First-principles data

Calculations on monoclinic Ti3ZrSi4 [Pm] (+3% biaxial strain in the (100) plane, other dimensions held) with DFT (LDA) yield a calculated E_gap of 0.00 eV.

With DFT (PBEsol), we obtain for tetragonal HfCuBaO4 [I4mm] a lattice constant a of 3.776 Å, a c of 12.90 Å, a crystal density of 8.001 g/cm³ and a nearest-neighbor distance averaged over all atoms of 2.077 Å.